Crystal & Symmetry & System & Theory & Result \\
\hline
layered hexagonal MgMoN$_2$ & - & at 12 GPa & B3PW91 & theoretical lowest direct bandgap 2.809 eV \\
Sn$_2$Si$_3$C$_4$Ge & P3m1, #156 & +0.5% uniaxial strain along [11-20] & r2SCAN & average volume per atom 15 Å^3/atom \\